Simulation summary

transition-state theory on rev-vdW-DF2//r2SCAN+rVV10 run on amorphous SiO2 with 4.1 OH/nm², reaction OH* + Hthd → thd* + H2O (Hthd = 2,2,6,6-tetramethyl-3,5-heptanedione (enol)), lateral cell area 1.45 nm², under 10 Pa of gas (remark: this method missed its lab check on sticking probabilities; one patch of a glass that a learned potential made; the slab has a lower form) finished: log10 of the net rate per site in s⁻¹, ignoring competing reactions (150 °C) = -4.0, log10 of the net rate per site in s⁻¹, ignoring competing reactions (250 °C) = -3.8, log10 of the net rate per site in s⁻¹, ignoring competing reactions (350 °C) = -3.5, log10 of the net rate per site in s⁻¹, ignoring competing reactions (450 °C) = -3.4
transition-state theory on r2SCAN+rVV10 run on bare Ru(0001), reaction MoO2Cl2 → MoOCl2* + O* at a full inhibitor layer of acetic acid (bound by AcOH → C2H3O2* + ½ H2; 7.6 per nm²), less one molecule per cell,, 1.57 nm² cell, gas at 10 Pa (remark: not checked against measurements; an unconfirmed saddle; the adsorbed precursor is ionized, so this holds only at about one per cell; the product can fall back, so it assumes a further step that takes 1 s; with estimated vibrations) finished: log10 of the net rate per site in s⁻¹, ignoring competing reactions (250 °C) = -9.4, log10 of the net rate per site in s⁻¹, ignoring competing reactions (400 °C) = -10.3, log10 of the net rate per site in s⁻¹, ignoring competing reactions (550 °C) = -10.9
transition-state theory on rev-vdW-DF2//r2SCAN+rVV10 run on amorphous Si3N4 surface with 4.3 NH2 nm⁻² and 4.3 NH nm⁻², reaction N-H* + HfCp(OMe)3 → N-Hf(OMe)3* + CpH (HfCp(OMe)3 = (cyclopentadienyl)trimethoxohafnium), lateral cell area 1.16 nm², under 10 Pa of gas (remark: this method missed its lab check on sticking probabilities; its edge-sharing tetrahedra may be unusually reactive; one patch of a glass that a learned potential made; the slab has a lower form; with estimated vibrations) finished: log10 of the net rate per site in s⁻¹, ignoring competing reactions (150 °C) = -6.9, log10 of the net rate per site in s⁻¹, ignoring competing reactions (250 °C) = -6.6, log10 of the net rate per site in s⁻¹, ignoring competing reactions (350 °C) = -6.4, log10 of the net rate per site in s⁻¹, ignoring competing reactions (450 °C) = -6.3